When Cr3Pd (space group Pm-3n, No. 223) is calculated with rev-vdW-DF2, the V/N is 12 Å3/atom.
When SnSi4C (space group Imm2, No. 44) is calculated with r2SCAN, the V/N is 19 Å3/atom.
We ran r2SCAN on Sc2SiTe (space group R-3m, No. 166) and found that its V/N is 23 Å3/atom.
When Sr2LaYO8 (space group Cm, No. 8) is calculated with r2SCAN, the V/N is 15 Å3/atom.
We ran rev-vdW-DF2 on Ge2BiSbS2Te3 (space group Cm) and found that its V/N is 28 Å3/atom.
We ran PET-OMat-S (machine-learned potential) on Sc3Ru2NiSn3 (space group P-62m, No. 189) and found that its V/N is 18 Å3/atom.
We ran PBEsol on RbNa2SbO4 (space group I222, No. 23) and found that its V/N is 17 Å3/atom.
When RuRhCo3 (space group Cm, No. 8) is calculated with PBEsol, the V/N is 11 Å3/atom.